Computed values

HSE06+BSE gives LaH3 (P63/mmc) a refractive index n at 589 nm with electron-hole interaction of 2.950.
MACE-MPA-0 (machine-learned potential) predicts that Cr5Te4 (I4/m) has a heat of formation of -0.02 eV per atom.
HSE06 hybrid DFT gives Ta2Cu3 (P4/nmm) an electronic density of states near the Fermi level (within about 0.2 eV) of 0.581 states/eV per atom.
DFT (PBEsol) gives TlInB2O6 (R-3) (-3% isotropic strain within the (11-20) plane) a computed smallest valence-to-conduction band gap at the same k-point of 2.450 eV.